Calculated properties

cubic lanthanum copper gallium oxide LaCu₃Ga₄O₁₂ [Im3̄] by r²SCAN+U -> computed band gap 1.66 eV
cubic hafnium nitride HfN₂ [Pa3̄] by HSE06 -> computed band gap 2.37 eV
Na2TiF6 [R3] by DD-r²SCANH -> computed band gap 11.47 eV
monoclinic RaGeAs₂ [P2₁/c] by HSE06+D3 -> computed band gap 1.03 eV
orthorhombic nickel gallium arsenide Ni₂GaAs [Pmmn] by PBEsol -> computed band gap 0.00 eV
CsSnCl3 [Pna21] by HSE06 -> computed band gap 3.19 eV [expt.: CsSnCl3 (phase not stated): optical gap 2.88 eV (optical transmission)]
triclinic lithium nickel scandium oxide Li₆NiSc₂O₇ [P1̄] by evGW0 -> computed band gap 4.10 eV
Ca2Y [I4/mmm] by PBEsol -> computed band gap 0.00 eV